Calculated properties

PtAl2 (platinum dialuminide) [Fm-3m], O at an interstitial site (O_i), in 1 bar H2O + 1 bar H2, provided no compound precipitates
functional: r2SCAN
remark: not checked against measurements; the lowest interstitial has a host atom off its site, which may take a high barrier to reach; in the undisturbed crystal it would dissolve less, bind to vacancies more strongly and perhaps move faster; beyond the dilute limit, so only a formal value
log10 of the oxygen solubility (atoms per host atom) at 100 °C: -0.1
log10 of the oxygen solubility (atoms per host atom) at 400 °C: -0.3
log10 of the oxygen solubility (atoms per host atom) at 800 °C: -0.2

gaseous Ge(MeCp)2, name: bis(methylcyclopentadienyl)germanium
functional: PBE0-D3(BJ)//ωB97X-D3(BJ)
remark: not checked against measurements
vertical ionization energy: 7.44 eV
adiabatic ionisation energy to the rearranged cation: 6.88 eV
EA (adiabatic, to the rearranged anion): 0.28 eV
vertical electron detachment energy of the rearranged anion: 1.35 eV

AlF3/Rh(100)
functional: r²SCAN+rVV10//rev-vdW-DF2
remark: the same calculation in rev-vdW-DF2 missed its lab check on binding energies
harmonic Gibbs free energy of adsorption at 10 Pa and 200 °C: -0.56 eV
harmonic Gibbs free energy of adsorption at 10 Pa and 300 °C: -0.33 eV
harmonic Gibbs free energy of adsorption at 10 Pa and 400 °C: -0.10 eV

c-[CCHCHCH(O)CHCH]* + O* → c-[CCCHCH(O)CHCH]* + OH* on Ir(100)
functional: harmonic transition-state theory on rev-vdW-DF2
remark: this method missed its lab check on barriers; the barrier may be too low, as DFT didn't follow the whole path
log10 of the forward rate constant in site⁻¹ s⁻¹ at 200 °C and unit coverages: 0.2
log10 of the forward rate constant in site⁻¹ s⁻¹ at 300 °C and unit coverages: 2.4
log10 of the forward rate constant in site⁻¹ s⁻¹ at 400 °C and unit coverages: 4.0
base-10 logarithm of the per-site reverse rate constant in s⁻¹ at 300 °C and unit coverages: 1.7

the reaction Cu(iPr-amd)* → Cu(CH3CH(CH3)NC(CH3)NC(CH3)CH3)* + H* on Cu(111), iPr-amd: N,N'-diisopropylacetamidinate
functional: harmonic transition-state theory on RPBE//rev-vdW-DF2
reactive sticking coefficient at 300 °C (log10): -0.9

amorphous Ga-Zn oxide (Ga:Zn = 1:1), O atom (of a hydroxyl; neighbours Ga at 1.87 Å (which has 4 O), Zn at 2.10 Å (4 O); H at 0.961 Å; 0.96 Å from the defect) at interstitial H (charge -1; as a hydroxyl; nearest metals Ga at 2.4 Å, Ga at 2.6 Å, Zn at 2.7 Å, Ga at 2.8 Å and Ga at 2.8 Å)
functional: HSE06 on r²SCAN geometries
remark: such values missed their lab check; a learned potential made the glass; metals trap two of the electrons
¹⁷O quadrupolar coupling constant C_Q: -6.24 MHz
electric-field-gradient (EFG) asymmetry η: 0.65

Al0.67Sc0.33N in the flat-layer P6_3/mmc-type hexagonal structure (planarity imposed), 16.7% of cation sites occupied by Y, epitaxial constraint: wurtzite-phase (0001), biaxial strain -1%, single quasirandom configuration, Al24Sc16Y8N48
functional: r²SCAN+rVV10
effective coordination number of N: 3.4
average length of bonds to N: 1.961 Å

HfO2:Ba (Pca2₁, 6.25% cation-site substitution, 3.12% of O sites vacant for charge balance), Hf30Ba2O62 SQS supercell, one configuration, matched to the polar phase's (111) plane at +2% biaxial strain, own lowest-energy orientation
functional: HSE06 on r²SCAN+rVV10 geometries
remark: not checked against measurements
theoretical band gap (counting any defect levels): 5.54 eV

3C-SiC [F-43m], Co on Si's site, net spin 3 μB at charge 0 and 4 μB at charge -1, in a metastable form at charge 0
functional: HISS
remark: the spin is unsure; such barriers missed their lab check, and real ones can be far lower
classical electron-capture energy barrier from the crossing of the configuration-coordinate curves, initial charge 0: 1.49 eV
Marcus activation energy for electron capture by the defect in charge state 0: 1.51 eV
Marcus hole-capture barrier, q = -1: 0.49 eV

GaN (gallium(III) nitride), Ca–Sc defect pair (Ca_Ga–Sc_Ga), defect charge +1, total spin 1, approximate point group Cs
functional: r²SCAN on HSE06 geometries
total net spin on calcium atoms: 0.07 electrons
total net spin on gallium atoms: -0.06 electrons
total net spin on nitrogen atoms: 1.99 electrons
total net spin on scandium atoms: 0.00 electrons

α-cristobalite SiO2(101) slab with 4.9 single Si–OH groups per square nanometer of surface, reaction O-WF5* + H2Se → O-WF4(SeH)* + HF (co-reactant's ligand exchange; following O-H* + WF6 → O-WF5* + HF; the grafted W is bonded to one O of the surface), 1.63 nm² surface cell
functional: RPBE//r²SCAN+rVV10
remark: r2SCAN+rVV10 missed its lab check on barriers; a higher saddle may lie on the way
transition-state energy above the adsorbed reactants: 1.27 eV
TS energy relative to isolated reactants: 1.31 eV
Ea,rev (from adsorbed products): 0.63 eV
largest energy rise from any state to any later state along the reaction coordinate, including product desorption: 1.31 eV

unmodified HfO2(-111) in the monoclinic phase, ordered monolayer of the carboxylic acid C12H25NO2 (R-COOH → RCOO* + H*, R = 11-aminoundecyl, H* on a surface anion), packing density 4.58 molecules/nm², 2 per supercell
functional: rev-vdW-DF2
remark: not checked against measurements
energy of reaction per attached molecule starting from the unfunctionalised substrate and the gas (negative if downhill): -3.02 eV
ΔE_rxn per unit area (vs uncoated surface + gas, negative if exothermic): -13.8 eV/nm²

bare zinc-blende ZnS(110), C atom (bonded to H and 2 C) of intact adsorbed acetylacetone (enol), θ = 0.82 nm⁻²
functional: r²SCAN ΔSCF on r²SCAN+rVV10 geometries
remark: its lab check passed, but had no case like this; less sure, as electrons probably drifted into a level that the hole pulls down
C 1s core ionization energy (relative to the vacuum level of the surface with no adsorbate, calibrated using one experimental peak): 290.59 eV

bare Mo(110), N atom (bonded to 2 C and Hf) of intact adsorbed Hf(NEtMe)4, coverage 0.65 per nm²
functional: r²SCAN on r²SCAN+rVV10 geometries
net Bader charge of the nitrogen atom in the ground state: -1.30 e

reaction cyclo[CH2CH2CH2CH2CH2]* → cyclo[CH2CH2CH2CH2CH]* + H* on Al/Cu-terminated η2-CuAl(001) (axes b < c < a)
functional: r²SCAN+rVV10//rev-vdW-DF2
remark: the same calculation in rev-vdW-DF2 missed its lab check
Ea from the adsorbed reactant: 1.27 eV
apparent activation energy relative to the gas-phase reactant: 0.85 eV

elementary step HCOOH* + F* ⟶ HCOO* + HF* on F-precovered Ru(0001) at 11.8 F per nm², 1.02 nm² surface supercell
functional: r²SCAN+rVV10//rev-vdW-DF2
remark: the same calculation in rev-vdW-DF2 missed its lab check on clean surfaces' barriers; only an estimate, as no saddle converged
activation barrier from reactants adsorbed at infinite separation: 0.78 eV

product complex of the gas-phase silylation Co(tmeda)Cl2 + SiH2Cl2 → Co(SiHCl2)(tmeda)Cl + HCl, quartet; tmeda: tetramethylethylenediamine
functional: ωB97X-D3(BJ)
r(Co–Cl) of the scissile bond: 3.54 Å
Mayer bond order of the reaction's scissile Co–Cl bond: 0.08
r(H–Si) of the scissile bond: 3.82 Å
Mayer bond order of the reaction's scissile H–Si bond: 0.00
r(Co–Si) for the bond made in the reaction: 2.38 Å
Mayer bond index of the Co-Si bond that the reaction creates: 0.89

antipolar orthorhombic (Pbca) Hf0.5Zr0.5O2 with Ti on 12.5% of the cation sites, clamped to the polar phase's (111) plane at 0% biaxial strain, in its own lowest orientation, one quasi-random Hf14Zr14Ti4O64 cell
functional: HSE06 on r²SCAN+rVV10 geometries
remark: not checked against measurements
total energy difference with respect to the Pca2_1 ferroelectric film: -0.1 meV per formula unit

sodium at the coincidence-lattice interface of copper (111) with the (0001) face of β-phase Si3N4, 1 solute per 0.50 nm², 9:1 surface unit cell match, twist angle 0°, Si3N4 strain -0.3% and -0.3%
functional: RPBE
remark: not checked against measurements; an idealized interface, with no sites tried inside the Si3N4
min E_seg vs. substitutional solute in bulk Cu (E_seg < 0: segregation favored): -1.35 eV

β-Si3N4(0001) with 6.0 NH2 and 6.0 NH per nm², O atom (in a molecule with no bond to the surface; bonded to C and Si; one of 3 alike) of intact adsorbed Si(nPr)(OMe)3, coverage 0.67 per nm²
functional: r²SCAN ΔSCF on r²SCAN+rVV10 geometries
remark: its lab check passed, but had no case like this
O 1s core ionization energy (relative to the vacuum level of the surface with no adsorbate, calibrated using one experimental peak): 537.40 eV

Pca2₁ Hf0.5Zr0.5O2 with 6.25% Al on cation sites and 3.12% H on anion sites, zero pressure, one Hf15Zr15Al2O62H2 SQS
functional: r²SCAN+rVV10
theoretical density: 7.972 g/cc
effective polar phonon frequency ω_eff: 311 cm^-1

W (tungsten) [Im-3m], vacancy-mediated Ir diffusion, replacing tungsten, with a tungsten-site vacancy as its partner
functional: RPBE on r²SCAN geometries
remark: the same calculation in r2SCAN missed its lab check on differences between solutes
Ea for diffusion, equilibrium cv: 4.15 eV
Ea for diffusion at constant cv: 0.91 eV

Ge interstitial in a-Ru37Ta37N26, relaxed from the largest voids, site-averaged
functional: RPBE on r²SCAN geometries
remark: not checked against measurements; a learned potential made the glass
dissolution energy relative to bulk Ge: 1.11 eV

rutile titania [P42/mnm], Ti-site Pd (Pd_Ti), charge -1, spin 1/2, about D2h symmetry, nucleus: Ti with 6 O at 1.87 to 2.00 Å, 3.58 Å from the atom with the most spin, mean of 4 alike
functional: DD-PBE0 on HSE06 geometries
atomic spin population (Voronoi partitioning): 0.033 electrons